DFT results

According to DFT-PBEsol, Ir3Co (Cmmm) has an a-axis lattice constant of 5.308 angstrom, a lattice parameter b of 7.488 angstrom, a c of 2.677 angstrom, a ρ of 19.84 g/cm^3, an average nearest-neighbor distance of 2.654 angstrom and a d$_{min}$(Co–first shell) of 2.654 angstrom.